First-principles data

1. Ti10ON10 (#123): DFT (r2SCAN) formation energy per atom -1.93 eV/atom
2. Sr2ZnO3 (#15): DFT (r2SCAN) G 46 GPa, Young's modulus E 118 GPa
3. UO2(SO4) (#2): r2SCAN+rVV10 incompressibility 26 GPa
4. Ca4GeSi3 (#25): DFT (r2SCAN) incompressibility 56 GPa
5. Zr5Al2C3 (#166): hybrid DFT (HSE06) calculated bandgap energy 0.00 eV
6. Sr3Lu2Si3O12 (Ia-3d): DFT (r2SCAN) total magnetic moment per atom 0.00 Bohr magnetons per atom
7. (111) Ni7Pt surface (#225): RPBE RPBE adsorption energy of N -0.08 eV
8. Bi3Ru3O11 (#201): DFT (r2SCAN) mass density 9.10 g cm⁻³, energy relative to the most stable decomposition products -7 meV atom⁻¹, cohesion energy 4.59 eV/atom, total DOS at the Fermi energy 0.21 per eV per atom [expt.: density = 8.8 g/cm³ (Bi3GaSb2O11 type, directly measured, not X-ray density)]
9. Ti3Te2O12 (#149): DFT (r2SCAN) cell volume per atom 11.4 Å³ per atom
10. (100) IrOsSbTeSeS surface (#29): r2SCAN+rVV10 surface formation energy 1.41 J/m²
11. Sc3MgB4H (#156): DFT (r2SCAN) cell volume per atom 12.1 Å³ per atom
12. LiCuZnTe2 (#160): hybrid DFT (HSE06) cell volume per atom 24.9 Å³ per atom
13. Li2MgNb4O8 (#10): DFT (r2SCAN) incompressibility 171 GPa
14. KAl4O2N3 (#115): DD-RSH-CAM calculated Eg (DD-RSH-CAM) 6.58 eV
15. WB3 (P63/mmc): DFT (r2SCAN) formation energy per atom -0.30 eV/atom
16. Ba2PtCu2 (#71): DFT (r2SCAN) surface energy γ of the lowest-energy face in its most stable termination 0.32 J/m², Φ (lowest-energy face, lowest-energy termination) 2.09 eV
17. NaBi3Ge5O14(SO4) (#1): r2SCANh cell volume per atom 15.0 Å³ per atom
18. Th3Si4 (Immm), (112) surface: DFT (r2SCAN) vacuum work function 3.50 eV
19. CsBaNb22Bi4 (#99): r2SCAN+rVV10 total magnetic moment per atom 0.00 Bohr magnetons per atom
20. (010) SrNb2Se4 surface (#57): DFT (r2SCAN) surface formation energy 0.75 J/m²
21. V3S4 (#176): DFT (r2SCAN) formation energy per atom -1.26 eV/atom
22. (0001) Sr2Cd(PO4)2 surface (#146): DFT (r2SCAN) surface formation energy 0.54 J/m²
23. CsSc3S5 (#11): r2SCAN+rVV10 total magnetic moment per atom 0.00 Bohr magnetons per atom
24. HfRe (Fd-3m): DFT-PBEsol G 89 GPa, Young's modulus E 237 GPa